Within r2SCAN+U, BiCuF₅ in C2/c, #15 is found to have a mean Bader atomic volume of bismuth of 17.0 Å3, a mean Bader atomic volume of copper of 9.3 Å3 and a mean Bader atomic volume of fluorine of 15.9 Å3.

ordered Ba₀.₅Sr₀.₅PdIn in P3̄m1, #164 was studied in r²SCAN, where its mean Bader atomic volume of barium equals 29.6 Å3, its mean Bader atomic volume of strontium equals 19.8 Å3, its mean Bader atomic volume of palladium equals 31.6 Å3 and its mean Bader atomic volume of indium equals 29.4 Å3.

Within r²SCAN, VAl₁₂ in Im3̄, #204 is found to have a mean Bader atomic volume of vanadium of 14.7 Å3 and a mean Bader atomic volume of aluminum of 16.5 Å3.

Nb₂NiRh₃ in Cmmm, #65 was studied in r²SCAN, where its mean Bader atomic volume of niobium equals 12.7 Å3, its mean Bader atomic volume of nickel equals 11.8 Å3 and its mean Bader atomic volume of rhodium equals 16.5 Å3.

BaV2F7 in P21/c was studied in r2SCAN+U, where its mean Bader atomic volume of barium equals 23.6 Å3, its mean Bader atomic volume of vanadium equals 8.9 Å3 and its mean Bader atomic volume of fluorine equals 13.6 Å3.

Ag₃NiSb₃S₈ in R3̄m, #166 was studied in r²SCAN, where its mean Bader atomic volume of silver equals 17.9 Å3, its mean Bader atomic volume of nickel equals 10.9 Å3, its mean Bader atomic volume of antimony equals 18.7 Å3 and its mean Bader atomic volume of sulfur equals 23.6 Å3.

Within r²SCAN, PdPt₂Be₃ in P3̄m1, #164 is found to have a mean Bader atomic volume of palladium of 17.6 Å3, a mean Bader atomic volume of platinum of 21.9 Å3 and a mean Bader atomic volume of beryllium of 2.0 Å3.

Mg₃₀NiVO₃₂ in P4/mmm, #123 was studied in r2SCAN+U, where its mean Bader atomic volume of magnesium equals 4.5 Å3, its mean Bader atomic volume of nickel equals 8.6 Å3, its mean Bader atomic volume of vanadium equals 9.4 Å3 and its mean Bader atomic volume of oxygen equals 13.9 Å3.

CdInO(AsO4) in C2/c was studied in r²SCAN, where its mean Bader atomic volume of cadmium equals 15.7 Å3, its mean Bader atomic volume of indium equals 11.6 Å3, its mean Bader atomic volume of arsenic equals 7.8 Å3 and its mean Bader atomic volume of oxygen equals 14.4 Å3.

ordered Sr₀.₅Ca₀.₅PdGa in P3̄m1, #164 was studied in r²SCAN, where its mean Bader atomic volume of strontium equals 20.1 Å3, its mean Bader atomic volume of calcium equals 13.7 Å3, its mean Bader atomic volume of palladium equals 29.0 Å3 and its mean Bader atomic volume of gallium equals 22.5 Å3.

Within r2SCAN+rVV10, Mg₂Bi in P4/nmm, #129 is found to have a mean Bader atomic volume of magnesium of 9.7 Å3 and a mean Bader atomic volume of bismuth of 56.8 Å3.

B2 ScRu in Pm-3m was studied in r²SCAN, where its mean Bader atomic volume of scandium equals 10.0 Å3 and its mean Bader atomic volume of ruthenium equals 22.6 Å3.

Within r2SCAN+rVV10, Sr₅BiP₂ in I4/mcm, #140 is found to have a mean Bader atomic volume of strontium of 22.3 Å3, a mean Bader atomic volume of bismuth of 62.6 Å3 and a mean Bader atomic volume of phosphorus of 39.0 Å3.

MgPd₄Ag in C2/m, #12 was studied in r²SCAN, where its mean Bader atomic volume of magnesium equals 5.5 Å3, its mean Bader atomic volume of palladium equals 17.8 Å3 and its mean Bader atomic volume of silver equals 16.9 Å3.

AgSc(SeO₄)₂ in C2/m, #12 was studied in r²SCAN, where its mean Bader atomic volume of silver equals 19.9 Å3, its mean Bader atomic volume of scandium equals 8.4 Å3, its mean Bader atomic volume of selenium equals 8.4 Å3 and its mean Bader atomic volume of oxygen equals 16.0 Å3.

Cs₃K₃MnCl₈ in R3̄m, #166 was studied in r2SCAN+U+rVV10, where its mean Bader atomic volume of cesium equals 37.9 Å3, its mean Bader atomic volume of potassium equals 21.4 Å3, its mean Bader atomic volume of manganese equals 11.9 Å3 and its mean Bader atomic volume of chlorine equals 35.4 Å3.

Within r²SCAN, NaGaCr₄S₈ in F4̄3m, #216 is found to have a mean Bader atomic volume of sodium of 8.6 Å3, a mean Bader atomic volume of gallium of 13.9 Å3, a mean Bader atomic volume of chromium of 9.9 Å3 and a mean Bader atomic volume of sulfur of 25.3 Å3.

Hf4Ir7Ge6 in Im-3m was studied in r²SCAN, where its mean Bader atomic volume of hafnium equals 12.7 Å3, its mean Bader atomic volume of iridium equals 19.1 Å3 and its mean Bader atomic volume of germanium equals 14.5 Å3.

Within r²SCAN, Na₃Ca₂TaO₆ in Fddd, #70 is found to have a mean Bader atomic volume of sodium of 8.3 Å3, a mean Bader atomic volume of calcium of 11.4 Å3, a mean Bader atomic volume of tantalum of 9.2 Å3 and a mean Bader atomic volume of oxygen of 15.9 Å3.

Within r²SCAN, TiVS₃ in P2₁/m, #11 is found to have a mean Bader atomic volume of titanium of 9.3 Å3, a mean Bader atomic volume of vanadium of 9.6 Å3 and a mean Bader atomic volume of sulfur of 23.0 Å3.

Ca₃CuAl₃Ge₂ in P6̄2m, #189 was studied in r²SCAN, where its mean Bader atomic volume of calcium equals 13.6 Å3, its mean Bader atomic volume of copper equals 24.3 Å3, its mean Bader atomic volume of aluminum equals 16.9 Å3 and its mean Bader atomic volume of germanium equals 33.1 Å3.

Within r2SCAN+U, InGeWO6 in P42nm is found to have a mean Bader atomic volume of indium of 11.1 Å3, a mean Bader atomic volume of germanium of 6.3 Å3, a mean Bader atomic volume of tungsten of 9.8 Å3 and a mean Bader atomic volume of oxygen of 12.1 Å3.

CdCo₃P₈O₂₄ in C2, #5 was studied in r2SCAN+U, where its mean Bader atomic volume of cadmium equals 13.9 Å3, its mean Bader atomic volume of cobalt equals 9.2 Å3, its mean Bader atomic volume of phosphorus equals 2.8 Å3 and its mean Bader atomic volume of oxygen equals 15.5 Å3.

LuSBr in Pmmn, #59 was studied in r2SCAN+rVV10, where its mean Bader atomic volume of lutetium equals 13.8 Å3, its mean Bader atomic volume of sulfur equals 30.3 Å3 and its mean Bader atomic volume of bromine equals 38.3 Å3.